Calculated properties

compound & case & method & remark & change in adsorption energy from the clean surface (positive if weaker) [eV] \\
\hline
H$_{2}$O adsorbate on molybdenum (321) with ethylbenzene preadsorbed at an areal density of 1.2 nm⁻² & 1.67 nm² cell, PhEt: ethylbenzene & RPBE//rev-vdW-DF2 & the same calculation in rev-vdW-DF2 missed its lab check on clean surfaces; the clean surface's cell may differ in width & 0.11 \\
boron adatom on boron-precovered rhodium (211) (11.2 × 10¹⁴ preadsorbed atoms/cm²) & 1.78 nm² of surface per periodic cell & RPBE//rev-vdW-DF2 & the same calculation in rev-vdW-DF2 missed its lab check on clean surfaces; the clean surface's cell may differ in width & 0.77 \\
Si$_{2}$H$_{6}$ on Si-terminated C54 TiSi$_{2}$(111) with preadsorbed CH$_{3}$ (10.3 nm⁻²) & 1.36 nm² of surface per periodic cell & r²SCAN+rVV10//rev-vdW-DF2 & the same calculation in rev-vdW-DF2 missed its lab check on clean surfaces; the surface itself rearranges; the layer rearranges into a lower form than its reference; an adsorbed state may be short-lived; the layer has a lower arrangement that the search missed; may include a further rebuilding of the surface; it binds differently on the clean surface & 0.30 \\
Si$_{2}$Cl$_{6}$/iPr-amd-covered CoSi$_{2}$(111) (Si-terminated, 1.3 iPr-amd/nm²) & 1.49 nm² cell, iPr-amd: N,N'-diisopropylacetamidinate & rev-vdW-DF2 & this method missed its lab check on clean surfaces; the clean surface's cell may differ in width & -0.03 \\
SiH$_{3}$CH$_{3}$ adsorbed on the Mo-precovered (19.4 nm⁻²), Si-terminated (112) surface of tetragonal MoSi$_{2}$ & 1.24 nm² of surface per periodic cell & RPBE//rev-vdW-DF2 & the same calculation in rev-vdW-DF2 missed its lab check on clean surfaces; an adsorbed state may be short-lived; it may split as it lands; it binds differently on the clean surface & -1.63 \\
Co(CH$_{2}$CHCH$_{2}$)(CO)$_{3}$ on Co/Si-terminated CoSi(100) with 14.1 preadsorbed Si atoms per nm² & 1.56 nm² of surface per periodic cell & r²SCAN+rVV10//rev-vdW-DF2 & the same calculation in rev-vdW-DF2 missed its lab check on clean surfaces; the surface itself rearranges; the energy of spin polarization is rev-vdW-DF2's; an adsorbed state may be short-lived; the slab's lower magnetic state isn't used & 1.46 \\
SiH$_{4}$/NbSi$_{2}$(10$\bar{1}$2) (Si termination, CH$_{3}$O precoverage 7.8 nm⁻²) & 1.53 nm² of surface per periodic cell & r²SCAN+rVV10//rev-vdW-DF2 & the same calculation in rev-vdW-DF2 missed its lab check on clean surfaces; the surface itself rearranges; an adsorbed state may be short-lived; it may split as it lands; it binds differently on the clean surface & 0.73 \\
COOH on Ru(10$\bar{1}$5) + 2.4 Me-amd/nm² precoverage & 1.69 nm² cell, Me-amd: N,N'-dimethylacetamidinate & r²SCAN+rVV10//rev-vdW-DF2 & the same calculation in rev-vdW-DF2 missed its lab check on clean surfaces; the clean surface's cell may differ in width & -0.06 \\
COOH adsorbed on Ir(211) precovered with 1.6 (Cp) per nm² & 1.82 nm² cell & RPBE//rev-vdW-DF2 & the same calculation in rev-vdW-DF2 missed its lab check on clean surfaces; the clean surface's cell may differ in width & -0.02 \\
Ru(dmbd)(CO)3 adsorbed on Al-terminated RuAl(100) precovered with 22.3 Ru per nm² & 1.61 nm² cell, dmbd: 2,3-dimethylbutadiene & r²SCAN+rVV10//rev-vdW-DF2 & the same calculation in rev-vdW-DF2 missed its lab check on clean surfaces; may include the slab's own magnetism; an adsorbed state may be short-lived; it may split as it lands; the search may have missed a lower arrangement of the layer; it binds differently on the clean surface & -4.26 \\
SiH2Cl2 adsorbed on Si-terminated Mo3Si(110) precovered with 3.7 N(CH3)2 per nm² & 1.35 nm² cell & optB88-vdW//rev-vdW-DF2 & the same calculation in rev-vdW-DF2 missed its lab check on clean surfaces; the layer rearranges into a higher form than its reference, and a lower one may exist; an adsorbed state may be short-lived; the search may have missed a lower arrangement of the layer & 0.18 \\
Si2H6 adsorbed on Ni/Si-terminated NiSi(111) precovered with 1.9 (EtCp) per nm² & 1.54 nm² cell & RPBE//rev-vdW-DF2 & the same calculation in rev-vdW-DF2 missed its lab check on clean surfaces; an adsorbed state may be short-lived; the clean surface's cell may differ in width; it binds differently on the clean surface & -0.10 \\
SiHI$_{2}$ adsorbed at 5.7 Cl nm⁻² precoverage on the Ni-terminated δ-Ni$_{2}$Si(100) surface (axes b<a<c) & 1.05 nm² of surface per periodic cell & optB88-vdW//rev-vdW-DF2 & the same calculation in rev-vdW-DF2 missed its lab check on clean surfaces; an adsorbed state may be short-lived & 0.74 \\
ScCp2Cl adsorbed on Al/Sc-terminated Al3Sc(111) precovered with 10.3 Sc per nm² & 2.03 nm² of surface per periodic cell & RPBE//rev-vdW-DF2 & the same calculation in rev-vdW-DF2 missed its lab check on clean surfaces; the program warned about an electronic state; an adsorbed state may be short-lived; it may split as it lands; it binds differently on the clean surface & -1.15 \\
adsorbed SiH$_{3}$SiH$_{2}$ on the mixed Ru/Si-terminated (110) surface of CsCl-type RuSi with a precoverage of 7.2 Cl atoms per nm² & 0.97 nm² of surface per periodic cell & r²SCAN+rVV10//rev-vdW-DF2 & the same calculation in rev-vdW-DF2 missed its lab check on clean surfaces; the surface itself rearranges; an adsorbate has partly split; a bond is so stretched that an adsorbate may be little more than its pieces; an adsorbed state may be short-lived; the clean surface was searched harder than the layer & 1.31 \\
Ni(CH$_{2}$CHCH$_{2}$)$_{2}$ on Al/Ni-terminated NiAl(110) with 22.4 preadsorbed Ni atoms per nm² & 0.94 nm² of surface per periodic cell & optB88-vdW//rev-vdW-DF2 & the same calculation in rev-vdW-DF2 missed its lab check on clean surfaces; the surface itself rearranges; the layer rearranges into a higher form than its reference, and a lower one may exist; an adsorbed state may be short-lived; it binds differently on the clean surface & -2.48 \\
Si$_{2}$H$_{6}$/TaSi$_{2}$(10$\bar{1}$2) (Si termination, CH$_{3}$O precoverage 7.9 nm⁻²) & 1.53 nm² of surface per periodic cell & RPBE//rev-vdW-DF2 & the same calculation in rev-vdW-DF2 missed its lab check on clean surfaces; the surface itself rearranges; the layer rearranges into a lower form than its reference; an adsorbed state may be short-lived; it may split as it lands; an adsorbate has partly split; the layer has a lower arrangement that the search missed; the search may have missed a lower arrangement of the layer; may include a further rebuilding of the surface; it binds differently on the clean surface & 0.62 \\
CH adsorbed on Si-terminated tetragonal WSi2(112) precovered with 14.5 Si per nm² & 1.24 nm² cell & optB88-vdW//rev-vdW-DF2 & the same calculation in rev-vdW-DF2 missed its lab check on clean surfaces; the surface itself rearranges; the search may have missed a lower arrangement of the layer & -0.28 \\
Al(C2H5)3 adsorbed on Al/Co-terminated CoAl(110) precovered with 4.4 C2H5 per nm² & 0.91 nm² cell & RPBE//rev-vdW-DF2 & the same calculation in rev-vdW-DF2 missed its lab check on clean surfaces; an adsorbed state may be short-lived; it may split as it lands; it binds differently on the clean surface & 0.73 \\
TiBr4 adsorbed on Al-terminated γ-TiAl(110) precovered with 8.8 CH3 per nm² & 1.37 nm² of surface per periodic cell & rev-vdW-DF2 & this method missed its lab check on clean surfaces; the surface itself rearranges; the layer rearranges into a lower form than its reference; the search may have missed a lower arrangement of the layer; may include a further rebuilding of the surface; the layer is metastable; it binds differently on the clean surface & 1.75 \\
Cu(hfac)(cod) adsorbed on Al-terminated θ-CuAl2(001) precovered with 1.6 hfac per nm² & 1.83 nm² cell, cod: 1,5-cyclooctadiene, hfac: hexafluoroacetylacetonate & optB88-vdW//rev-vdW-DF2 & the same calculation in rev-vdW-DF2 missed its lab check on clean surfaces; the surface itself rearranges; the layer rearranges into a higher form than its reference, and a lower one may exist; an adsorbed state may be short-lived; it may split as it lands; a bond is so stretched that an adsorbate may be little more than its pieces; the clean surface was searched harder than the layer; it binds differently on the clean surface & 0.39 \\